Calculated properties

Within r²SCAN ΔSCF on r²SCAN+rVV10 geometries, a Cl atom (bonded to Si; Cl-Si 2.15 Å) of intact adsorbed SiHCl3 on amorphous InGaZnO4 with 6.9 OH per nm² (coverage 0.86 per nm²) (remark: its lab check passed, but had no case like this; one small patch, and a learned potential made the glass; the surface is metastable, as it has a lower form; at best metastable, as a reacted form is lower; a bond of the surface opens) is found to have a Cl 2p3/2 core-electron binding energy (CEBE) from the adsorbate-free substrate's vacuum level on a scale anchored to one measured line of 203.51 eV.
the reaction Rh(EtCp)(cod)* → Rh(cod)* + (EtCp)* on Rh(211) (cod: 1,5-cyclooctadiene) was studied in harmonic transition-state theory on optB88-vdW//rev-vdW-DF2 (remark: the same calculation in rev-vdW-DF2 missed its lab check on barriers; the barrier may be far too high, as the path may not begin at the reactant's lowest pose), where its log10(kf/s⁻¹) at 200 °C equals 8.6, its log10(kf/s⁻¹) at 300 °C equals 9.4, its log10(kf/s⁻¹) at 400 °C equals 10.0, its log10 of the reverse reaction rate per site in s⁻¹ at unit coverages and 300 °C equals -6.4 and its log10 of the reactive sticking probability at 300 °C equals 0.0.
Within PBEsol, Al-doped anatase TiO2 with 2 Al substituting for Ti and 1 oxygen vacancy per 8 formula units (lowest arrangement found, (101) film at -2% biaxial strain, space group P-1, the ideal anatase cell's axes, single domain at 0 K and fixed strain) (remark: the same calculation in r2SCAN+rVV10 missed its lab check; the anatase cell is partly reconstructed; functionals give different space groups; for one orientation of the dopants) is found to have a smallest eigenvalue of the static dielectric tensor of 14.7, a middle eigenvalue of ε_static of 20.0 and an ε_static (largest eigenvalue) of 23.4.
TaCl5 on Si0.5Ge0.5(100)-(2×1):Cl, one Cl on every dimer atom (coverage 0.82 × 10¹⁴ cm⁻², molecular state) was studied in r²SCAN+rVV10 (remark: one random arrangement of the alloy), where its E_def(surface) equals 0.14 eV, its adsorbate contribution to the deformation energy equals 0.20 eV, its adsorbate-surface interaction energy relative to the deformed fragments equals -0.79 eV, its E_ads,nl (nonlocal dispersion part of the adsorption energy) equals -0.43 eV, its ΔZPVE upon adsorption equals 0.01 eV and its highest harmonic wavenumber of the adsorbate equals 418 1/cm.
r-TiO2 (rutile phase) ((100) film strained 25% of the way to the lattice of RhO2, space group Pnn2, the ideal rutile cell's axes) was studied in PBEsol (remark: the same calculation in PBEsol on the r2SCAN+rVV10 structure missed its lab check), where its electronic dielectric constant along a equals 7.42, its relative permittivity at optical frequencies for E ∥ b equals 7.38 and its c-axis electronic dielectric constant equals 8.67.
The etch reaction LaCl3(s) + 2 Hhfac(g) → LaCl(hfac)2(g) + 2 HCl(g) of bulk LaCl3 in P63/m was studied in HSE06-D3(BJ)//r²SCAN+rVV10 (remark: only r2SCAN+rVV10 has a lab check's verdict), where its net reaction energy per atom removed equals 2.68 eV.
SrAg2Ge2 in I4/mmm (r2SCAN structure) was studied in HSE06, where its mean Fermi velocity vF equals 10.1 ×10⁵ m/s.
Within PBEsol on rescaled r²SCAN geometries, a freestanding 1.12-nm-thick (10-10)-oriented thin film of hexagonal MoP (molybdenum phosphide) in P-6m2 (8-atomic-layer slab with inequivalent surfaces, ordered Cl overlayer adsorbed on the P-terminated top at a coverage of 9.7 atoms nm⁻², current in the [0001] direction at 300 K) (remark: not checked against measurements; the adsorbed atoms are so close that they probably repel and overlap) is found to have a width-normalised Sharvin conductance GSh/W of 7.47 G₀/nm, a Sharvin conductance per unit area of 0.520 ×10¹⁵ S/m², a ballistic conductance per unit area relative to bulk of 0.686, a conductivity relative to bulk at the same constant relaxation time of 0.392 and a ballistic conductance normalized to the clean-film value in the same crystallographic direction of 0.847.
Within PBEsol + defect scattering theory, off-center substitutional O at the Si site in tetragonal Ta2Si (ditantalum silicide) in I4/mcm (remark: not checked against measurements; spin-orbit coupling would change it) is found to have a Tr(Δρ0)/(3c) (c → 0) of 33.2 μΩ cm per at.%.
Within r²SCAN+rVV10, the reaction GeH4(g) → GeH3* + H* (dissociative adsorption) at the two atoms of one dimer (bare Si and bare Si) on clean Si(001)-(2×1) with a single substitutional Ga in the top layer, at the nearest equivalent site not directly bonded to the reaction site (2.36 nm² simulation cell) is found to have a Ge-Si bond length of the newly formed bond in the product of 2.37 Å and a H-Si bond length of the newly formed bond in the product of 1.49 Å.
Within r²SCAN+rVV10, 6-atom molybdenum cluster on the (111) surface of platinum (not reacted with the substrate) (remark: this method missed its lab check; rests on an intact structure that is metastable against reacting with the surface; the program warned about an electronic state) is found to have an energy of the heaped or upright form less the flat-lying form of 0.53 eV.
Within rev-vdW-DF2, Al(hfac) adsorbed on Ru(0001) (hfac: hexafluoroacetylacetonate) is found to have a nearest-neighbour Al_ads–Ru_surf distance of 2.49 Å, a nearest-neighbour O_ads–Ru_surf distance of 2.15 Å, a nearest-neighbour C_ads–Ru_surf distance of 2.17 Å, a max. Al-O bond length (adsorbate) of 1.84 Å, a max. O-C bond length (adsorbate) of 1.43 Å and a maximum C–C bond distance in the adsorbate of 1.52 Å.
tetragonal (P42/nmc) HfO2 with B on 6.25% of the cation sites and compensating vacancies on 1.56% of the O sites (stress-free, one quasi-random Hf30B2O63 cell) was studied in HSE06 on r²SCAN+rVV10 geometries (remark: not checked against measurements; the tetragonal cell is distorted, and is tetragonal only on average), where its calculated band-gap energy (counting any defect levels) equals 5.87 eV.
SiCl3F* dissociation to SiCl2F* and Cl* on Mo/Si-terminated t-MoSi2(110) was studied in harmonic transition-state theory on r²SCAN+rVV10//rev-vdW-DF2 (remark: the same calculation in rev-vdW-DF2 missed its lab check on barriers; the saddle has no imaginary mode on a rigid slab; the barrier may be too low, as DFT didn't follow the whole path), where its log10(kf/s⁻¹) at 200 °C equals 7.5, its log10(kf/s⁻¹) at 300 °C equals 8.4, its log10(kf/s⁻¹) at 400 °C equals 9.0, its log10 of the reverse reaction rate per site in s⁻¹ at unit coverages and 300 °C equals 5.2 and its log10 of the reactive sticking probability at 300 °C equals 0.0.
hexagonal MoS2 (2H, P63/mmc) with 12.5% Re occupancy of the Mo site (2.3×10²¹ Re atoms/cm³) (bulk layered structure, periodically repeated neutral impurities, r2SCAN+rVV10 lattice of the pure host, spin-orbit coupling not included) was studied in HSE06 on r²SCAN+rVV10 geometries (remark: not checked against measurements), where its number of delocalised electrons contributed per dopant equals 1 and its calculated bandgap of the undoped material equals 1.489 eV.
An ordered monolayer of the thiol C12H26S (R-SH → RS* + H*, R = dodecyl, H* on a surface anion) on clean (0001) facet of α-phase Al2O3 (3.41 × 10¹⁴ molecules/cm², 2 per cell) was studied in rev-vdW-DF2 (remark: this kind of calculation missed its lab check; such tilts were far too large), where its average inclination of the tails to the substrate normal equals 53 degrees.
A suspended 0.57 nm diameter [111]-oriented nanowire of cubic Cu (copper) in Fm-3m (temperature 300 K, axial current flow, 14 atoms in the 1D unit cell) was studied in r²SCAN (remark: not checked against measurements), where its ballistic conductance G with a rigid -0.2 eV shift of the Fermi level equals 3.83 G₀, its ballistic conductance G with a rigid -0.1 eV shift of the Fermi level equals 2.75 G₀, its ballistic conductance G with a rigid +0.1 eV shift of the Fermi level equals 2.10 G₀ and its ballistic conductance G with a rigid +0.2 eV shift of the Fermi level equals 2.92 G₀.
Within harmonic transition-state theory on RPBE//rev-vdW-DF2, HCN* dissociation to CH* + N* on the NiSi(111) surface exposing both Ni and Si is found to have a log10(kf/s⁻¹) at 200 °C of -1.4, a log10(kf/s⁻¹) at 300 °C of 1.2, a log10(kf/s⁻¹) at 400 °C of 3.0, a log10 of the reverse reaction rate per site in s⁻¹ at unit coverages and 300 °C of 0.2 and a log10 of the reactive sticking probability at 300 °C of -5.1.
the gas-phase reaction Pt(CH3)3Cp → Pt(CH3)3 + Cp was studied in ωB97M(2)//PBE0-D3(BJ) (remark: not checked against measurements; far from the other functionals), where its enthalpy of reaction at 298 K equals 344.0 kJ mol⁻¹.
Within r²SCAN-D4//ωB97X-D3(BJ), gaseous CuCl(CO) (name: carbonylchlorocopper) (remark: not checked against measurements) is found to have a vertical IE of 10.10 eV, an ionization energy (adiabatic) of 10.06 eV, a vertical electron affinity of 0.53 eV, an electron affinity E(optimized neutral) − E(optimized anion) of 0.77 eV and a VDE (anion) of 1.20 eV.
Within HISS, an N dangling bond (backed by two Si) with added H near the interface of SiO2 on Si3N4 (5.1 Å into the amorphous Si3N4 from interface 1) (remark: one site in one model; a lower structure may be missing; not checked against measurements) is found to have a binding energy with respect to atomic H (positive = exothermic binding), q = 0 → 0 of 4.85 eV, a dissociation energy for release of a free H atom, EF = E_VBM of a-Si3N4 of 4.85 eV, an energy required to remove the H atom to a free atom, with the Fermi level at midgap of amorphous Si3N4 of 4.03 eV and a binding energy Eb referenced to an isolated H atom, positive for a bound state, for the Fermi level at the conduction band minimum of amorphous Si3N4 of 0.05 eV.
The reaction O-H* + HfCpCl3 → O-Hf(C5H5)Cl2* + HCl (HfCpCl3 = trichloro(cyclopentadienyl)hafnium) on β-Si3N4(0001) with 6.0 OH/nm² and 6.0 NH/nm² (surface cell area 1.50 nm², p = 10 Pa) was studied in transition-state theory on ωB97M-V//r²SCAN+rVV10 (remark: r2SCAN+rVV10 missed its lab check on sticking probabilities; includes a surface proton's move; the slab has a lower form), where its Arrhenius activation energy at 250 °C, relative to the adsorbed state equals 1.07 eV and its base-10 logarithm of the unimolecular rate constant from the adsorbed state in s⁻¹ at 250 °C equals 2.8.
the transition state in the vapor-phase reaction of SiCl(CH3)3 and Si(NH2)(OSiH3)3 (product Si(CH3)3(NHSi(OSiH3)3), byproduct HCl) (singlet path, step 1 of 2; second reactant: a molecular model of an amino group on oxide; surface modeled: silicon oxynitride) was studied in ωB97X-D3(BJ), where its absolute value of the imaginary frequency equals 90 1/cm and its Hirshfeld group charge Q of the atoms originating from the first reactant equals -0.15 e.
one Ta adatom on defective free-standing monolayer 1T-PtSe2 (one Pt vacancy) (at the top of the penetration barrier) was studied in r²SCAN+rVV10, where its ΔE_def(sheet) equals 3.35 eV.